We ran transition-state theory on optB88-vdW//r2SCAN+rVV10 (no better than guessing on published processes) on the initial uptake of bis(ethylcyclopentadienyl)ruthenium after the inhibitor butanal (100 Pa; a full layer wherever it stays) on pristine Ru(0001) compared to a-Al₂O₃ with a surface OH density of 7.2 per nm² (precursor gas at 10 Pa) (remark: r2SCAN+rVV10 missed its lab check on sticking probabilities; first steps on ideal surfaces, not a film's selectivity; one patch of a glass that a learned potential made; the limits are for a further step that takes 1 s or no time; the slab has a lower form; this approach missed its lab check on selectivity; uptake on Al2O3 is rough; uptake on Ru(0001) is rough) and found that its lower limit of the common logarithm of the Ru(0001)-to-Al₂O₃ uptake-rate ratio at 150 °C is -11.0 and its log10(uptake rate on Ru(0001) / uptake rate on Al₂O₃) at 150 °C, upper limit is 3.1.